First-principles data

Crystal & Symmetry & System & Theory & Remark & Result \\
\hline
tetragonal SrTiO3 & I4/mcm & Ru on Ti's site, charge -1, spin 1/2, about C4h symmetry, nucleus: Ti with 6 O at 1.90 to 1.99 Å, 3.88 Å from the atom with the most spin, mean of 4 alike & r2SCAN on HSE06 geometries & hardly checked against measurements for such a metal; some of the distortion may be the host's own; in a test radical the isotropic part was over 25% off the all-electron value & A_iso(⁴⁷Ti) 0.83 MHz; axial component of the ⁴⁷Ti hyperfine tensor, (A∥ − a_iso)/2 0.28 MHz \\
rutile O2Ti & - & Ru-for-Ti substitution, charge 0, spin 1, about D2h symmetry, nucleus: Ti with 6 O at 1.91 to 1.99 Å, 2.93 Å from the atom with the most spin, mean of 2 alike & DD-PBE0 on HSE06 geometries & hardly checked against measurements for such a metal & A_iso(⁴⁷Ti) 0.28 MHz; axial component of the ⁴⁷Ti hyperfine tensor, (A∥ − a_iso)/2 -0.17 MHz \\
monoclinic ZrO2 & P21/c & C on O's site next to Ti on Zr's site, charge -1, spin 1/2, on the O site with 4 Zr at a mean 2.21 Å, about C1 symmetry, nucleus: Ti with 6 O at 1.91 to 2.42 Å and 1 C at 1.99 Å, part of the defect, 1.99 Å from the atom with the most spin & r2SCAN on HSE06 geometries & transition-metal guests' couplings missed their lab check; this charge is never the stable one; much of the isotropic part may be the PAW potential's error; the orbital term is left out, and may be large; in a test radical the isotropic part was over 25% off the all-electron value & A_iso(⁴⁷Ti) 5.07 MHz \\